Simulation summary

Within LAK on r²SCAN geometries, an In atom (neighbours O at 2.09, 2.18, 2.19, 2.25, 2.30 and 2.37 Å; nearest metal Ga at 3.03 Å; 3.36 Å from the defect) at an O vacancy (charge +1; the missing O was bonded to 1 In, 1 Ga and 1 Zn; nearest metals In at 2.2 Å, Ga at 2.5 Å, Zn at 2.6 Å, Zn at 2.7 Å and In at 3.4 Å) in amorphous In-Ga-Zn oxide (In:Ga:Zn = 3:2:1) (remark: a learned potential made the glass; it may ionize in a larger cell; this form is never the stable one in HSE06) is found to have a s-orbital spin population in the atom's PAW sphere of 0.008 electrons, a p-projected spin density integrated over the atomic PAW sphere of 0.000 electrons and a d spin density integrated over the atom's PAW sphere of 0.000 electrons.

Within DFT-r2SCAN, a Zn atom (neighbours O at 1.92, 1.94, 1.98 and 2.08 Å; nearest metal Ga at 2.90 Å; 6.51 Å from the defect) at an O vacancy holding one H (charge 0; as H on metal; the missing O was bonded to 2 Ga and 1 Zn; nearest metals Zn at 1.6 Å, Ga at 1.9 Å, Ga at 2.2 Å, Zn at 3.3 Å and Zn at 3.6 Å) in amorphous Ga-Zn-O with Ga:Zn = 2:1 (remark: a learned potential made the glass; this form is never the stable one in HSE06) is found to have a s-orbital spin population in the atom's PAW sphere of 0.002 electrons, a p-projected spin density integrated over the atomic PAW sphere of 0.002 electrons and a d spin density integrated over the atom's PAW sphere of 0.002 electrons.

Within LAK on r²SCAN geometries, an O atom (neighbours Ga at 1.87 Å (which has 4 O), Ga at 1.88 Å (4 O), Zn at 2.01 Å (3 O); 2.83 Å from the defect) at an O vacancy (charge +1; the missing O was bonded to 1 In and 3 Zn; nearest metals In at 1.6 Å, Zn at 1.9 Å, Zn at 2.3 Å, Zn at 2.4 Å and Ga at 3.6 Å) in InGaZnO4 (amorphous, quench rate = 270 K/ps) (remark: a learned potential made the glass; this form is never the stable one in HSE06) is found to have a s-orbital spin population in the atom's PAW sphere of 0.005 electrons and a p-projected spin density integrated over the atomic PAW sphere of 0.067 electrons.

An H atom (nearest O at 0.978 and 2.61 Å; its O has Ga at 1.89 Å (which has 4 O), Ga at 2.11 Å (5 O)) at interstitial H (charge 0; as a hydroxyl; nearest metals Ga at 2.4 Å, Ga at 2.6 Å, Ga at 2.6 Å, Ga at 3.2 Å and Ga at 3.2 Å) in amorphous Ga2O3 was studied in LAK on r²SCAN geometries (remark: a learned potential made the glass; this form is never the stable one in HSE06), where its s-orbital spin population in the atom's PAW sphere equals -0.004 electrons.

Within HSE06 on r²SCAN geometries, an H atom (neighbours Zn at 1.64 Å (which has 3 O), Zn at 1.73 Å (3 O); nearest O at 2.65 and 2.77 Å) at an O vacancy holding one H (charge 0; as H on metal; the missing O was bonded to 1 In and 3 Zn; nearest metals Zn at 2.0 Å, Zn at 2.2 Å, Zn at 2.3 Å, In at 2.4 Å and Zn at 2.7 Å) in amorphous In-Zn-O with In:Zn = 1:2 (remark: a learned potential made the glass; it may ionize in a larger cell; this form is never the stable one in HSE06) is found to have a s-orbital spin population in the atom's PAW sphere of 0.006 electrons.

Within HSE06 on r²SCAN geometries, an H atom (neighbours In at 1.85 Å (which has 4 O), In at 1.94 Å (4 O); nearest O at 2.70 and 2.71 Å) at an O vacancy holding one H (charge 0; as H on metal; the missing O was bonded to 3 In; nearest metals In at 1.9 Å, In at 2.1 Å, Ga at 3.2 Å, In at 3.3 Å and In at 3.5 Å) in amorphous In-Ga oxide (In:Ga = 1:1) (remark: a learned potential made the glass; it may ionize in a larger cell; this form is never the stable one in HSE06) is found to have a s-orbital spin population in the atom's PAW sphere of 0.001 electrons.

Within LAK on r²SCAN geometries, a Zn atom (neighbours O at 1.92, 1.94, 1.96 and 2.02 Å; nearest metal Ga at 2.70 Å; 2.36 Å from the defect) at interstitial H (charge 0; as H on metal; nearest metals Zn at 1.7 Å, Zn at 1.7 Å, Zn at 2.4 Å, Ga at 3.0 Å and Ga at 3.3 Å) in amorphous Ga-Zn-O with Ga:Zn = 1:5 (remark: a learned potential made the glass; this form is never the stable one in HSE06) is found to have a s-orbital spin population in the atom's PAW sphere of -0.002 electrons, a p-projected spin density integrated over the atomic PAW sphere of -0.003 electrons and a d spin density integrated over the atom's PAW sphere of 0.002 electrons.

An O atom (neighbours Ga at 1.79 Å (which has 3 O), Zn at 1.96 Å (4 O), Zn at 2.00 Å (4 O); 2.65 Å from the defect) at an O vacancy (charge +1; the missing O was bonded to 2 Ga and 1 Zn; nearest metals Ga at 1.6 Å, Ga at 2.0 Å, Zn at 2.3 Å, Zn at 3.5 Å and Ga at 3.6 Å) in a-In–Ga–Zn–O with cation ratio In:Ga:Zn = 1:1:2 was studied in DFT-r2SCAN (remark: a learned potential made the glass; this form is never the stable one in HSE06), where its s-orbital spin population in the atom's PAW sphere equals 0.004 electrons and its p-projected spin density integrated over the atomic PAW sphere equals 0.069 electrons.

Within HSE06 on r²SCAN geometries, an In atom (neighbours O at 2.10, 2.18, 2.21 and 2.21 Å; nearest metal In at 3.06 Å; 1.88 Å from the defect) with the most spin in its sphere at an O vacancy holding one H (charge 0; as H on metal; the missing O was bonded to 3 In; nearest metals In at 1.9 Å, In at 2.1 Å, In at 2.5 Å, Zn at 2.6 Å and In at 3.6 Å) in a-In–Ga–Zn–O with cation ratio In:Ga:Zn = 3:1:1 (remark: a learned potential made the glass; this form is never the stable one in HSE06) is found to have a s-orbital spin population in the atom's PAW sphere of 0.096 electrons, a p-projected spin density integrated over the atomic PAW sphere of 0.080 electrons and a d spin density integrated over the atom's PAW sphere of 0.007 electrons.

A Zn atom (neighbours O at 1.93, 1.99, 1.99, 2.12 and 2.45 Å; nearest metal Zn at 2.86 Å; 5.49 Å from the defect) at an O vacancy holding one H (charge 0; as H on metal; the missing O was bonded to 1 In and 3 Ga; nearest metals Ga at 1.7 Å, In at 2.2 Å, Ga at 2.3 Å, Ga at 2.4 Å and Ga at 3.0 Å) in a-In–Ga–Zn–O with cation ratio In:Ga:Zn = 1:3:2 was studied in LAK on r²SCAN geometries (remark: a learned potential made the glass; this form is never the stable one in HSE06), where its s-orbital spin population in the atom's PAW sphere equals 0.002 electrons, its p-projected spin density integrated over the atomic PAW sphere equals 0.002 electrons and its d spin density integrated over the atom's PAW sphere equals 0.002 electrons.

Within LAK on r²SCAN geometries, an In atom (neighbours O at 2.08, 2.11 and 2.14 Å; nearest metal In at 3.39 Å; 2.0 Å from the defect) with the most spin in its sphere at an O vacancy (charge +1; the missing O was bonded to 3 In; nearest metals In at 2.0 Å, In at 2.1 Å, In at 2.9 Å, In at 3.2 Å and In at 3.7 Å) in amorphous In-Zn-O with In:Zn = 2:1 (remark: a learned potential made the glass; it may ionize in a larger cell; this form is never the stable one in HSE06) is found to have a s-orbital spin population in the atom's PAW sphere of 0.138 electrons, a p-projected spin density integrated over the atomic PAW sphere of 0.072 electrons and a d spin density integrated over the atom's PAW sphere of -0.004 electrons.

An O atom (neighbours Ga at 1.94 Å (which has 4 O), Ga at 2.00 Å (4 O), Ga at 2.01 Å (4 O); 1.81 Å from the defect) at an O vacancy (charge +1; the missing O was bonded to 3 Ga; nearest metals Ga at 1.8 Å, Ga at 2.0 Å, Ga at 2.2 Å, Zn at 2.9 Å and Ga at 2.9 Å) in a-In–Ga–Zn–O with cation ratio In:Ga:Zn = 1:4:1 was studied in LAK on r²SCAN geometries (remark: a learned potential made the glass; it may ionize in a larger cell; this form is never the stable one in HSE06), where its s-orbital spin population in the atom's PAW sphere equals 0.012 electrons and its p-projected spin density integrated over the atomic PAW sphere equals 0.036 electrons.

A Zn atom (neighbours O at 1.89, 1.99, 2.02 and 2.04 Å; nearest metal In at 3.03 Å; 5.02 Å from the defect) at an O vacancy holding one H (charge 0; as H on metal; the missing O was bonded to 2 In and 2 Zn; nearest metals Zn at 1.9 Å, In at 2.0 Å, Zn at 2.0 Å, In at 2.5 Å and In at 3.5 Å) in a-In–Ga–Zn–O with cation ratio In:Ga:Zn = 2:1:3 was studied in HSE06 on r²SCAN geometries (remark: a learned potential made the glass; it may ionize in a larger cell; this form is never the stable one in HSE06), where its s-orbital spin population in the atom's PAW sphere equals 0.006 electrons, its p-projected spin density integrated over the atomic PAW sphere equals 0.004 electrons and its d spin density integrated over the atom's PAW sphere equals 0.000 electrons.

Within LAK on r²SCAN geometries, an In atom (neighbours O at 2.12, 2.18, 2.20, 2.20, 2.21 and 2.30 Å; nearest metal Zn at 3.11 Å; 6.17 Å from the defect) at an O vacancy holding one H (charge 0; as H on metal; the missing O was bonded to 1 In and 2 Ga; nearest metals Ga at 1.9 Å, In at 2.1 Å, Ga at 2.6 Å, Zn at 2.7 Å and In at 3.3 Å) in a-In–Ga–Zn–O with cation ratio In:Ga:Zn = 1:2:1 (remark: a learned potential made the glass; this form is never the stable one in HSE06) is found to have a s-orbital spin population in the atom's PAW sphere of 0.002 electrons, a p-projected spin density integrated over the atomic PAW sphere of 0.002 electrons and a d spin density integrated over the atom's PAW sphere of 0.001 electrons.

Within DFT-r2SCAN, an O atom (neighbours In at 2.11 Å (which has 4 O), In at 2.11 Å (5 O), In at 2.24 Å (5 O); 2.19 Å from the defect) at an O vacancy holding one H (charge 0; as H on metal; the missing O was bonded to 2 In, 1 Ga and 1 Zn; nearest metals Zn at 1.9 Å, In at 1.9 Å, Zn at 2.7 Å, In at 2.7 Å and In at 3.5 Å) in a-In–Ga–Zn–O with cation ratio In:Ga:Zn = 4:1:1 (remark: a learned potential made the glass; it may ionize in a larger cell; this form is never the stable one in HSE06) is found to have a s-orbital spin population in the atom's PAW sphere of 0.006 electrons and a p-projected spin density integrated over the atomic PAW sphere of 0.093 electrons.

An In atom (neighbours O at 2.06, 2.15, 2.20, 2.22 and 2.52 Å; nearest metal Ga at 3.04 Å; 1.91 Å from the defect) with the most spin in its sphere at an O vacancy (charge +1; the missing O was bonded to 3 In and 1 Ga; nearest metals In at 1.9 Å, Ga at 2.2 Å, In at 2.7 Å, In at 3.4 Å and In at 3.6 Å) in a-In–Ga–Zn–O with cation ratio In:Ga:Zn = 2:1:1 was studied in DFT-r2SCAN (remark: a learned potential made the glass; this form is never the stable one in HSE06), where its s-orbital spin population in the atom's PAW sphere equals 0.065 electrons, its p-projected spin density integrated over the atomic PAW sphere equals 0.055 electrons and its d spin density integrated over the atom's PAW sphere equals 0.015 electrons.